Calculated properties

Q: What does PBE0-D3(BJ)//ωB97X-D3(BJ) give for gaseous VCl3(NHtBu)⁻ (triplet, anion of: (tert-butylamido)trichlorovanadium) (remark: the singlet is spin-contaminated, so the true gap is probably about twice this)?
A: The electronic energy of the singlet relative to the triplet is 0.52 eV.